Calculated properties

hexagonal Nb2FeSi3 (niobium iron silicide) (space group P6_3/mmc) by DFT-r2SCAN -> elastic constant (C11) 393 GPa, elastic constant (C12) 144 GPa, elastic constant (C13) 123 GPa, elastic constant (C33) 518 GPa, elastic constant (C44) 148 GPa
Ba2MnCrO6 (space group C2/m) by r2SCAN+U -> elastic constant (C11) 161 GPa, elastic constant (C12) 63.1 GPa, elastic constant (C13) 28.6 GPa, elastic constant (C22) 163 GPa, elastic constant (C23) 31.7 GPa, elastic constant (C33) 257 GPa
tetragonal Y2NiIr3P4 (yttrium nickel iridium phosphide) (space group P-4m2) by DFT-r2SCAN -> elastic constant (C11) 241 GPa, elastic constant (C12) 150 GPa, elastic constant (C13) 149 GPa, elastic constant (C33) 292 GPa, elastic constant (C44) 69.1 GPa, elastic constant (C66) 30.6 GPa
PdPt6Ge (space group Fmmm) by DFT-r2SCAN (remark: elastically unstable) -> elastic constant (C44) 63.0 GPa, elastic constant (C55) -5.8 GPa, elastic constant (C66) 71.1 GPa
orthorhombic intermetallic HfNiRhPt (space group Pmmm) by DFT-r2SCAN -> elastic constant (C44) 151 GPa, elastic constant (C55) 137 GPa, elastic constant (C66) 135 GPa
monoclinic intermetallic Ti5Bi2 (space group C2/m) by DFT-r2SCAN -> elastic constant (C11) 178 GPa, elastic constant (C12) 76.0 GPa, elastic constant (C13) 57.5 GPa, elastic constant (C22) 154 GPa, elastic constant (C23) 85.9 GPa, elastic constant (C33) 182 GPa
tetragonal Au2V6CN (space group P4/mmm) by DFT-r2SCAN -> elastic constant (C11) 398 GPa, elastic constant (C12) 97.6 GPa, elastic constant (C13) 85.1 GPa, elastic constant (C33) 399 GPa, elastic constant (C44) 117 GPa, elastic constant (C66) 118 GPa
tetragonal La2Co3As4 (lanthanum cobalt arsenide) (space group P-4m2) by DFT-r2SCAN -> elastic constant (C11) 209 GPa, elastic constant (C12) 58.9 GPa, elastic constant (C13) 69.6 GPa, elastic constant (C33) 142 GPa, elastic constant (C44) 71.9 GPa, elastic constant (C66) 66.8 GPa
triclinic Cu(NO3)2·6H2O (space group P-1) by r2SCAN+rVV10 -> elastic constant (C44) 10.3 GPa, elastic constant (C55) 5.2 GPa, elastic constant (C66) 11.9 GPa, elastic constant (C14) -2.0 GPa, elastic constant (C15) 0.2 GPa, elastic constant (C16) 6.7 GPa
CaZnGeO4 (space group Cmcm) by DFT-r2SCAN -> elastic constant (C44) 15.7 GPa, elastic constant (C55) 34.8 GPa, elastic constant (C66) 28.7 GPa
tetragonal intermetallic La2FeIn8 (space group P4/mmm) by DFT-r2SCAN -> elastic constant (C11) 102 GPa, elastic constant (C12) 29.8 GPa, elastic constant (C13) 37.9 GPa, elastic constant (C33) 106 GPa, elastic constant (C44) 31.2 GPa, elastic constant (C66) 36.4 GPa
rhombohedral intermetallic Mg2Ni3In2 (space group R3m) by DFT-r2SCAN -> elastic constant (C11) 171 GPa, elastic constant (C12) 76.0 GPa, elastic constant (C13) 55.6 GPa, elastic constant (C33) 167 GPa, elastic constant (C44) 52.8 GPa, elastic constant (C14) -5.7 GPa